Computed values

* WFe2Ni (P4/mmm), at 7.5 GPa: SCAN DOS within ~0.2 eV of E<sub>F</sub> 0.458 states/eV per atom, average electron speed at the Fermi level 3.997 10⁵ m/s, spin polarization near the Fermi level -58.02 %, highest spin moment of any atom 1.572 μB
* AgIn<sub>2</sub>Zn (Pm): DFT-HSE06 DOS within ~0.2 eV of E<sub>F</sub> 0.288 states/eV per atom